r2SCAN+U gives Cl6Cs3U [P21/c] a CBM effective mass of 0.66 m₀. r²SCAN predicts that LuNbO4 [P2/c] has a CBM effective mass of 3.00 m₀.